Calculated properties

The F_O-Cl_O associate in monoclinic zirconia (defect charge +2, O site with CN = 3, host d(O–Zr) = 2.05–2.16 Å) was studied in DFT-r2SCAN, where its net atomic charge from Bader analysis for one Zr atom 2.0 Å from the center of the defect equals 2.60 e, its net atomic charge from Bader analysis for one Zr atom 2.3 Å from the center of the defect equals 2.68 e, its net atomic charge from Bader analysis for one O atom 2.3 Å from the center of the defect equals -1.35 e, its net atomic charge from Bader analysis for one O atom 2.5 Å from the center of the defect equals -1.30 e, its net atomic charge from Bader analysis for one Zr atom 2.7 Å from the center of the defect equals 2.67 e and its net atomic charge from Bader analysis for one Zr atom 3.3 Å from the center of the defect equals 2.60 e.